First-principles data

| formula | symmetry | system | method | remark | result |
|---|---|---|---|---|---|
| TiNiAl₂ | P4/mmm | neutral Al-site vacancy, 32-atom supercell | r2SCAN meta-GGA | - | density of states within about 0.4 eV of the Fermi energy 0.610 states/eV per atom |
| Ru9Ir5 | P3m1 | - | DFT-LDA | - | density of states within about 0.4 eV of the Fermi energy 0.885 states/eV per atom |
| Au₆Zn₈Sn | R3̄ | - | HSE06 hybrid DFT | - | density of states within about 0.4 eV of the Fermi energy 0.219 states/eV per atom |
| Hf4NbCN4 | R3m | - | GGA-PBEsol | doubtful: it relaxed to a cell whose proportions differ from the given one's by over 8% | density of states within about 0.4 eV of the Fermi energy 0.320 states/eV per atom |
| VPt₄SSe₉ | P3m1 | neutral Pt-site vacancy (site 3 of 4), 45-atom supercell | rMS-RPBEl | - | density of states within about 0.4 eV of the Fermi energy 0.415 states/eV per atom; spin polarization near E_F 30.02 %; total magnetization of the cell 3.857 μ_B; highest spin moment of any atom 1.652 μ_B |
| Y2AgSn | P4/mmm | neutral Sn vacancy, 32-atom cell | WC | - | density of states within about 0.4 eV of the Fermi energy 0.881 states/eV per atom |
| PtSeTe | C2/m | Sb substitutional on Se (site 2 of 2), 1-in-12 replacement | TM | - | density of states within about 0.4 eV of the Fermi energy 0.319 states/eV per atom |
| W2Ru5Co | Amm2 | - | HSE06 hybrid DFT | - | density of states within about 0.4 eV of the Fermi energy 0.615 states/eV per atom |
| Ti₂MnTe₆ | P3̄m1 | - | r2SCAN+rVV10 | - | density of states within about 0.4 eV of the Fermi energy 0.452 states/eV per atom; spin polarization near E_F 29.43 %; highest spin moment of any atom 3.603 μ_B |
| YB6 | Pm-3m | Ti substituting for Y, 1 in 8 | HSE06 hybrid DFT | - | density of states within about 0.4 eV of the Fermi energy 0.108 states/eV per atom |
| Fe₅Pt₅Pd₂ | C2/m | - | MS1 | - | density of states within about 0.4 eV of the Fermi energy 0.717 states/eV per atom; spin polarization near E_F -35.88 %; highest spin moment of any atom 3.225 μ_B |
| SrCu₃ | C2/m | Ca substitutional on Sr (20-fold site), 1-in-9 replacement | r2SCAN meta-GGA | - | density of states within about 0.4 eV of the Fermi energy 0.426 states/eV per atom |
| NbMo₃Se₆Te₂ | P3m1 | neutral Se interstitial, 36-atom supercell | DFT-LDA | - | density of states within about 0.4 eV of the Fermi energy 0.266 states/eV per atom |
| LaFe₄Al₈ | I4/mmm | neutral Al-site vacancy (10-fold site), 26-atom supercell | GGA-PBEsol | - | density of states within about 0.4 eV of the Fermi energy 0.702 states/eV per atom; spin polarization near E_F -28.68 %; highest spin moment of any atom 1.670 μ_B |
| ZrTiTe4 | P2/m | In substituting for Ti, 1 in 4 | DFT-LDA | - | density of states within about 0.4 eV of the Fermi energy 0.434 states/eV per atom |
| LaPt₂Zn₂ | P2/m | - | HSE06 hybrid DFT | - | density of states within about 0.4 eV of the Fermi energy 0.383 states/eV per atom |